First-principles data

CaBrCl (space group No. 31) was studied in PBE, where its E<sub>f</sub> equals -2.25 eV per atom.